First-principles data

Crystal & Space group & Case & Theory & E$_{vac}$ − E$_{F}$ [eV] \\
\hline
LiAu$_{7}$Al$_{2}$(112) surface & I4/mmm & - & r2SCAN & 4.7 \\
MnCo6Al5 & Cmmm & (131) surface & r2SCAN & 4.3 \\
Ta$_{4}$GaC$_{3}$(10-12) surface & P6$_{3}$/mmc & - & r2SCAN & 3.8 \\
Ni$_{2}$Ga(10-13) surface & P6$_{3}$/mmc & spin polarization neglected & r2SCAN & 4.7 \\
Pt$_{3}$In$_{2}$(10-13) surface & P6$_{3}$/mmc & - & r2SCAN & 4.8 \\
Mn3Pd7 & C2/m & (010) surface & r2SCAN & 4.6 \\
Au$_{7}$Tl$_{2}$(01-18) surface & R-3m & - & r2SCAN & 4.2 \\
Co$_{3}$Ni(20-21) surface & P6$_{3}$/mmc & - & r2SCAN & 4.8 \\
V$_{2}$CAs(10-12) surface & P6$_{3}$/mmc & - & r2SCAN & 3.7 \\
TiNiPt$_{6}$(112) surface & P4/mmm & - & r2SCAN & 5.3 \\
ThHg$_{2}$Sn(112) surface & I4/mmm & - & r2SCAN & 3.7 \\
Hf$_{3}$MoZn$_{2}$(132) surface & Cmmm & - & r2SCAN & 4.3 \\
Hf$_{2}$Ni$_{3}$Al$_{5}$(010) surface & Cmc2$_{1}$ & spin polarization neglected & r2SCAN & 4.2 \\
ThCo$_{2}$Ni$_{3}$(130) surface & Cmmm & - & r2SCAN & 3.8 \\
DyZnGa & P63/mmc & (10-13) surface & r2SCAN & 3.5 \\
Mg$_{3}$Ni$_{7}$As$_{4}$(100) surface & C2/m & spin polarization neglected & r2SCAN & 4.4 \\
TbPtIn$_{5}$(113) surface & P4/mmm & - & r2SCAN & 4.0 \\
ZrNb$_{2}$C$_{2}$(10-1) surface & C2/c & - & PBEsol & 4.0 \\
Fe$_{6}$Co(10-10) surface & R-3m & - & r2SCAN & 4.1 \\
HgBiAs & C2/m & (100) surface & r2SCAN+rVV10 & 4.1 \\
CaNi4P3 & P4/mmm & (001) surface, no spin & r2SCAN & 2.1 \\
MgRh$_{2}$P(101) surface & Pnma & - & r2SCAN & 3.9 \\
PdGa$_{2}$(311) surface & Fm-3m & - & r2SCAN & 4.2 \\
CaRh$_{3}$B$_{2}$(10-10) surface & P6/mmm & - & r2SCAN & 2.9 \\